DFT results

Calculations on B substituting for N (next to 4 Hf and 2 Ti) in HfTiN (space group Cmmm) (1 in 8) with PBE yield a substitution energy of 2.9 eV.

With PBE, we obtain for a Rb atom occupying a Cs lattice site in tetragonal CsO₂ (space group I4/mmm) (1 in 8) a lattice constant a of 4.432 Å, a lattice constant c of 7.309 Å, a mean distance from the doped site to its 10 nearest neighbours of 3.087 Å and a change in volume per atom of -1.933 %.